First-principles data

Crystal & Space group & System & Method & Remark & Result \\
\hline
CaMg$_{5}$N$_{4}$ & #194 & - & DFT-HSE06 & - & calculated smallest direct gap 1.01 eV \\
Cs$_{4}$HgBr$_{3}$ & #123 & - & r²SCAN+rVV10 & - & calculated energy gap 0.00 eV \\
magnesium metavanadate & #15 & - & DFT-HSE06 & - & calculated smallest direct gap 4.49 eV \\
HfSn$_{3}$O$_{8}$ & #3 & H interstitial & a hydrogen-like model (on r²SCAN+rVV10's band mass) & a hydrogen-like estimate & interstitial H donor level below the CBM (DD-RSH-CAM) 0.02 eV; min(E$_{T}$ − E$_{V}$, E$_{C}$ − E$_{T}$) for the deepest defect level in DD-RSH-CAM 0.02 eV \\
PdTi$_{11}$O$_{24}$ & #21 & - & r²SCAN+U & - & theoretical density 4.08 g cm⁻³; energy above the convex hull of competing phases 30 meV per atom \\
AgCuGaAlS4 & I-4 & - & r²SCAN+rVV10 & - & volume 19.6 Å³ per atom \\
TaRu$_{3}$ & #221 & (221) surface & DFT-r2SCAN & - & WF 4.43 eV \\
GdY$_{2}$Sc$_{2}$ZrO$_{12}$ & #1 & - & DFT-r2SCAN & - & theoretical density 5.40 g cm⁻³; energy above the convex hull of competing phases 114 meV per atom; cohesive energy 6.52 eV per atom \\
Al2(CN2)3 & R-3c & - & a calculation of effective masses (r²SCAN on HSE06's structure, without spin-orbit coupling) & - & energy separation to the next band at the valence band maximum 0.17 eV \\
BaY$_{2}$MgAl$_{2}$Hf$_{2}$O$_{12}$ & #122 & - & HSEsol & - & calculated smallest direct gap 6.01 eV; theoretical density 6.21 g cm⁻³; energy above the convex hull of competing phases 91 meV per atom \\
Li4Mg2GeSe2 & P-3m1 & - & r²SCANh & - & volume 19.4 Å³ per atom \\
Tl$_{2}$ZrO$_{5}$ & #62 & - & DFT-r2SCAN & - & shear modulus 42 GPa; tensile modulus 113 GPa \\
MnAl$_{35}$ON$_{35}$ & #156 & - & DFT-r2SCAN & the magnetic order is undecided & maximum local moment m$_{max}$ 3.80 Bohr magnetons; μ_0M_s 0.08 T; FM stabilisation energy against the most favourable competing order -1 meV per magnetic atom \\
AgAlSnSe$_{4}$ & #74 & - & DFT-HSE06 & - & volume 24.1 Å³ per atom \\
AgZn2InS4 & Pmn21 & (110) surface & the study of adsorption in HSE06+D4 (starting from r²SCAN's structures) & - & O adsorption energy (HSE06+D4) 2.39 eV; S adsorption energy (HSE06+D4) 0.87 eV; ΔE_O* − ΔE_S* at the HSE06-D4 level 1.52 eV \\
HgSnSCl$_{2}$ & #63 & - & DFT-HSE06 & - & calculated energy gap 2.53 eV \\